First-principles data

- [Ba(C₆H₅O₇)(OH)(H₂O)₆]²⁻(aq), distorted bicapped square antiprismatic, singlet, ligand bound by 1 alcohol OH and 2 carboxyl O, protonated at coordinated alcohol O; ligand, in any protonation state: citrate: ωB97M-V/SMD//B3LYP-D4 with no outer waters Wiberg bond order from barium to the ligand's alcohol OH 0.04, largest Wiberg bond index between Ba and a carboxyl O of the ligand 0.06, smallest WBI between Ba and a coordinated water molecule 0.03, highest Wiberg bond index (WBI) between Ba and a coordinated water molecule 0.04